First-principles data

tetragonal Mg15PbGe8 (I-4m2) / r²SCAN / DOS within ~0.4 eV of EF: 0.239 states/eV per atom
famatinite-type InGa3P4 (I-42m), neutral In vacancy, 32-atom cell, from the pure elements / HSE (remark: doubtful: it includes the strain energy of another functional's geometry) / formation energy E_f: 4.9 eV
Ti2TaBi, (110) film, about 12 Å thick, with P for the outermost Bi / r²SCAN / DOS within ~0.2 eV of EF: 0.811 states/eV per atom
orthorhombic Ta3W2C5 (Immm) / r²SCAN / cell length a: 3.126 angstrom / b: 4.428 angstrom / c-axis length: 15.62 angstrom / D_calc: 14.91 g/cm^3 / nearest-neighbor distance averaged over all atoms: 2.201 angstrom / closest atom–atom distance: 2.190 angstrom
tetragonal MgTi(101) surface (P4/nmm), 13.7 Å thick / GGA-PBEsol / work function φ: 3.6 eV
orthorhombic Sr2Pt3AuGa4 (C222), Ge_{Ga} (site 1 of 3), 1/12 substitution / r²SCAN / ΔE_sub: 0.2 eV
hexagonal YPd2Si (P63/mmc) / GGA-PBEsol / DOS within ~0.2 eV of EF: 0.455 states/eV per atom / isotropic shear modulus μ (Hill approximation): 52.12 GPa / VRH Young's modulus: 138.1 GPa / elastic constant C11: 220.9 GPa / elastic constant C12: 126.6 GPa / elastic constant C13: 83.71 GPa
Ga5As3Sb2 (Cm), neutral F interstitial, 30-atom cell / r2SCAN-L / computed electronic gap between occupied and empty levels: 0.000 eV
monoclinic BaPt4Pd8 (C2/m), neutral Ar_{i}, 26-atom supercell, referenced to the pure elements / r²SCAN / formation energy E_f: 4.2 eV
hexagonal V4InC2As (P-6m2) / SOGGA / DOS within ~0.4 eV of EF: 0.606 states/eV per atom
trigonal MgLaNi2P2 (P-3m1) / HISS / DOS within ~0.4 eV of EF: 0.291 states/eV per atom
tetragonal Fr4TlBr5 (I4) / GGA-PBEsol (remark: doubtful) / conduction-band effective mass: 0.93 m_e